Computed values

formula  symmetry  system  method  result
orthorhombic KO₄Cl  #62  (001)-oriented surface, 10.9 Å thick film  HSE06@PBE  ionization energy 8.82 eV
Sc₂InN₃  -  slab cut parallel to the (001) plane, thickness ≈ 10 Å, indexed as {110} in the underlying cubic cell  GGA-PBEsol  electron affinity 3.11 eV